Calculated properties

amorphous oxide of In and Zn in the atomic ratio 5:1, O atom (bonded to 4 In; to 3 In without the defect; 3.90 Å from the defect) at an O vacancy (charge +2; the missing O was bonded to 3 In and 1 Zn; nearest metals Zn at 1.3 Å, In at 2.3 Å, In at 2.4 Å, In at 2.9 Å and Zn at 3.2 Å) by LAK on r2SCAN geometries (remark: such values missed their lab check; a learned potential made the glass; includes a lasting rearrangement of the glass; the sign means little, as η is near 1) => ¹⁷O quadrupole coupling C_Q (eQV_zz/h) 2.19 MHz
Mo (Im-3m, no. 229), ordered alloy with iridium at a site fraction x = 1/16 on the molybdenum sublattice, Mo15Ir cell in Pm-3m, no net charge by DFT-PBEsol => average lattice parameter a referred to the host unit cell 3.126 Å
SiHCl3(ads) → SiHCl2(ads) + Cl(ads) on WSi2(112) (tetragonal, Si termination, O precoverage 12.9 nm⁻²), in-plane cell area 1.24 nm² by harmonic transition-state theory on r2SCAN+rVV10//rev-vdW-DF2 (remark: the same calculation in rev-vdW-DF2 missed its lab check on clean surfaces' barriers; the surface itself rearranges; may include a further rebuilding of the surface; the barrier may be too low, as DFT didn't follow the whole path) => decadic logarithm of the forward rate coefficient in s⁻¹ at 200 °C -2.8, decadic logarithm of the forward rate coefficient in s⁻¹ at 300 °C -0.2, decadic logarithm of the forward rate coefficient in s⁻¹ at 400 °C 1.7, log₁₀(k_−1/s⁻¹), reverse step, per site with θ = 1 for each reacting adsorbate, T = 300 °C -3.6, common logarithm of the reaction probability per surface collision from the gas phase at 300 °C, layer blocking not included -11.9
2H-AlN, cobalt-for-aluminum substitution, charge 0, spin 2, about Cs symmetry, nucleus: Al with 4 N at 1.88 to 1.90 Å, 3.09 Å from the atom with the most spin by DFT-HSE06 => ²⁷Al nuclear quadrupole coupling constant (NQCC) 1.82 MHz, EFG asymmetry parameter η 0.11, atomic spin population (Voronoi partitioning) 0.007 electrons, integrated s spin density inside the atomic PAW sphere 0.001 electrons, p-orbital spin population in the atom's PAW sphere 0.003 electrons, Nd↑ − Nd↓ in the atom's PAW sphere 0.002 electrons
amorphous In-Ga-Zn oxide (In:Ga:Zn = 10:1:1), O atom (bonded to 3 In and 1 Zn; 2.68 Å from the defect) at an O vacancy with one H 2.5 Å away (charge -1; as H on metal; the missing O was bonded to 3 In and 1 Ga; the metals nearest to the vacant site are Ga at 1.6 Å, In at 2.1 Å, In at 2.2 Å, In at 2.4 Å and In at 3.6 Å) by DFT-r2SCAN (remark: not checked against measurements; a learned potential made the glass; the structure isn't a minimum in HSE06; metals trap two of the electrons, and in HSE06 such forms are almost never as stable as charge +1; without the cell's charged background, about 0.2 eV higher per unit of positive charge; with the core hole its sign may differ) => O 1s XPS binding energy shift (initial-state approximation) referenced to the mean of all O sites in the defect-free film 0.64 eV, O 1s BE shift (initial state only, same atom, defective minus pristine) -0.14 eV
reaction Ir(Me-amd)(CO)2* + O* → Ir(Me-amd)(CO)* + CO2* on Ir(111) precovered with 7.4 O per nm², 1.61 nm² cell, Me-amd: N,N'-dimethylacetamidinate by rev-vdW-DF2 (remark: this method missed its lab check on clean surfaces' barriers; the barrier may be too high, as the path starts above the reactants' lowest state; the barrier may be too low, as DFT didn't follow the whole path; DFT didn't follow the whole path) => activation barrier with respect to the separately adsorbed reactants 1.68 eV
HfO2 (Pca2_1, no. 29), complex of a hydrogen interstitial defect and a magnesium-for-hafnium substitution, charge -1, C1 symmetry, local vibrational mode: the 2nd highest of 2, a bend or wag of H across its bond to O by DFT-r2SCAN => fraction of the mode's kinetic energy localized on the defect's H atom 0.92, kinetic energy fraction of the mode localized on a Mg atom near the defect 0.02
amorphous multicomponent oxide with In, Ga and Zn cations in a mole ratio of 2:3:1, O atom (bonded to 2 Ga and 1 Zn; 2.91 Å from the defect) at an O vacancy with one H 2.5 Å away (charge -1; as H on metal; the missing O was bonded to 2 Ga and 1 Zn; the metals nearest to the vacant site are Ga at 1.4 Å, Zn at 1.6 Å, Ga at 2.9 Å, Ga at 3.4 Å and Zn at 3.4 Å) by HSE06 on r2SCAN geometries (remark: such values missed their lab check; a learned potential made the glass; metals trap two of the electrons, and in HSE06 such forms are almost never as stable as charge +1) => ¹⁷O quadrupole coupling C_Q (eQV_zz/h) 5.83 MHz
low-density non-crystalline InGaZnO4 (mass density 4.75 g/cm³), O atom (neighbours Ga at 1.83 Å (which has 4 O), Zn at 1.88 Å (4 O), In at 2.26 Å (5 O); 3.76 Å from the defect) at an O vacancy holding two H (charge 0; as two H on metals; the missing O was bonded to 1 In and 3 Zn; nearest metals Zn at 1.8 Å, In at 1.9 Å, Zn at 2.0 Å, Zn at 3.2 Å and Zn at 3.2 Å) by LAK on r2SCAN geometries (remark: such values missed their lab check; a learned potential made the glass; includes a lasting rearrangement of the glass) => ¹⁷O quadrupole coupling C_Q (eQV_zz/h) 4.20 MHz, EFG asymmetry parameter η 0.52
amorphous SiO2 with 4.1 OH per nm², C atom (in C2H6NSb; bonded to 3 H and N; one of 2 alike) of the adsorbed product of the step O-H* + O-Sb(NMe2)2* → (O)2Sb(NMe2)* + HNMe2 (earlier: Sb(NMe2)3 binds at O-H and loses NMe2 as HNMe2), coverage 0.69 per nm² by r2SCAN ΔSCF on r2SCAN+rVV10 geometries (remark: not checked against measurements; one small patch, and a learned potential made the glass; the surface is metastable, as it has a lower form; the product may have lower forms; less sure, as electrons probably drifted into a level that the hole pulls down) => core-level C 1s binding-energy shift (relative to C bonded to 3 H and N in gaseous Sb(NMe2)3) 0.22 eV, final-state (screening) part of the C 1s shift (relative to C bonded to 3 H and N in gaseous Sb(NMe2)3) -0.43 eV
diamond cubic Si (Fd-3m, no. 227), complex of tellurium at a substitutional site and gold at a substitutional site, charge 0, spin 1/2, about Cs symmetry, nucleus: Si with 4 Si at 2.32 to 2.36 Å, 3.84 Å from the atom with the most spin, mean of 2 alike by DD-PBE0 on HSE06 geometries (remark: the isotropic part lacks core polarization) => Fermi-contact hyperfine coupling a for silicon-29 -18.3 MHz, A_dip(²⁹Si) (A∥ = A_iso + 2A_dip) -2.64 MHz
tetragonal perovskite PbTiO3, molybdenum interstitial defect by r2SCAN with HSE06 band edges (remark: a lower state may be missing; less sure for a partly filled d or f shell; the host's gap is unsure) => (+2/+1) CTL above the VBM 1.94 eV, (+2/+1) CTL below the CBM 1.11 eV, (+1/0) CTL above the VBM 2.21 eV, (+1/0) CTL below the CBM 0.85 eV
InN(0001)-2×2, N adatom structure, H-covered, reaction Zn(C2H5)2(g) + H* → ZnC2H5* + C2H6(g) (exchange with a surface group; the molecule's C atom bonds to the surface group's H atom, and the rest of the molecule stays on the surface) at a surface N adatom, A = 1.30 nm² per surface cell by r2SCAN+rVV10 => ZPE correction to the activation barrier, measured from an intermediate -0.13 eV, zero-point vibrational energy (ZPVE) correction to the TS energy, relative to the separated reactants -0.03 eV, change in zero-point energy on adsorption, before reaction -0.01 eV, change in zero-point energy from the separated reactants to the separated products 0.03 eV
few-layer MoS2 (N = 4, stacking order AbA BcB CbC BcB), stacking order: bottom → top, anions: uppercase by rev-vdW-DF2 (remark: not checked against measurements; this method probably binds layers somewhat too strongly) => binding energy per interface between layers 22.73 meV/Å^2
SiH3SiH2 adsorbed on Si-terminated CoSi2(111) precovered with 9.0 Cl per nm², 1.12 nm² cell by r2SCAN+rVV10//rev-vdW-DF2 (remark: the same calculation in rev-vdW-DF2 missed its lab check on clean surfaces; the layer rearranges into a higher form than its reference, and a lower one may exist; an adsorbed state may be short-lived; may include a further rebuilding of the surface) => formation energy w.r.t. SiH4(g) + H2(g) 0.32 eV
clean Al(111), C atom (in C12H10Co2O6; bonded to O and Co; one of 4 alike) of reacted dicobalt hexacarbonyl tert-butylacetylene (rearranged), 0.91 nm⁻² coverage by r2SCAN ΔSCF on r2SCAN+rVV10 geometries (remark: its lab check passed, but had no case like this; other products may be lower) => C 1s BE (vs. EF, one-point calibration to experiment) 286.53 eV
gaseous Re(SiCl3)Cl4 by PW6B95-D3(BJ)//ωB97X-D3(BJ) (remark: the singlet is spin-contaminated, so the true gap may be twice this; strong spin-orbit coupling is left out) => singlet–triplet energy difference (singlet minus triplet) 26.1 kJ mol⁻¹
B diffusion along the coincidence interface of Ru(0001) with Ta-terminated WC-type TaN(0001), 16:13 lattice match, 13.9° rotation, strains of 2.2% and 2.2% in TaN by RPBE (remark: the same calculation in r2SCAN missed its lab check; an idealized interface) => activation energy for diffusion along [2-1-10] (including any defect formation energy) 2.55 eV, activation energy for diffusion along [01-10] (including any defect formation energy) 2.55 eV, activation energy difference relative to bulk diffusion, along the easiest direction 0.88 eV, activation enthalpy of s·δ·Dgb relative to volume diffusion, lowest-energy direction -0.71 eV
CHOH adsorbed on Ru(10-15) precovered with p-cymene at 0.6 molecules per nm², 1.69 nm² cell, cymene: p-cymene by rev-vdW-DF2 (remark: this method missed its lab check on clean surfaces; the search may have missed a lower arrangement of the layer) => formation energy E_f with respect to gaseous CH4, H2O and H2 0.82 eV
amorphous oxide of In and Zn in the atomic ratio 1:5, Zn atom (neighbours O at 1.89 and 1.89 Å; H at 1.60 Å; nearest metal Zn at 2.81 Å; 1.6 Å from the defect) at an O vacancy holding two H (charge 0; as two H on metals; the missing O was bonded to 2 In and 2 Zn; nearest metals Zn at 1.9 Å, In at 2.2 Å, In at 2.5 Å, Zn at 2.7 Å and Zn at 3.6 Å) by DFT-r2SCAN (remark: such values missed their lab check; a learned potential made the glass) => electric quadrupole interaction constant C_Q(⁶⁷Zn) 54.2 MHz, EFG asymmetry parameter η 0.29
reactant complex of the gas-phase protolysis Rh(cod)Cp + HBr → Rh(cod)Br + CpH, singlet; cod: 1,5-cyclooctadiene by PW6B95-D3(BJ)//ωB97X-D3(BJ) (remark: not checked against measurements) => H − H(separated reactants) at 298 K -28.5 kJ mol⁻¹
gaseous CH2F2, name: difluoromethane by binary-encounter-Bethe (BEB) theory on G0W0 levels//ωB97X-D3(BJ) (remark: not checked against measurements) => 200 eV total electron ionisation (EI) cross-section 4.32 Å², 500 eV total electron ionisation (EI) cross-section 2.82 Å², 1000 eV total electron ionisation (EI) cross-section 1.79 Å²
amorphous oxide of In and Ga in the atomic ratio 2:1, O atom (bonded to 2 In and 1 Ga; 3.77 Å from the defect) at an O vacancy (charge 0; the missing O was bonded to 2 In and 2 Ga; nearest metals Ga at 1.6 Å, Ga at 1.7 Å, In at 2.6 Å, In at 2.8 Å and Ga at 3.4 Å) by LAK on r2SCAN geometries (remark: such values missed their lab check; a learned potential made the glass; includes a lasting rearrangement of the glass) => ¹⁷O quadrupole coupling C_Q (eQV_zz/h) 4.81 MHz
beta-Ga2O3 (C2/m, no. 12), complex of a zinc-for-gallium substitution and a germanium-for-gallium substitution, charge +1, spin 1/2, on the Ga site with 4 O at a mean 1.84 Å and the Ga site with 4 O at a mean 1.84 Å, about C1 symmetry, nucleus: Ga with 4 O at 1.83 to 1.87 Å, 3.27 Å from the atom with the most spin by r2SCAN on HSE06 geometries => e²qQ/h for ⁶⁹Ga 19.0 MHz, atomic spin population (Voronoi partitioning) -0.003 electrons